We ran r2SCAN-L on Hg₂MgS₃ [Imm2] (remark: doubtful: it includes the strain energy of another functional's geometry) and found that its formation energy is -0.63 eV/atom.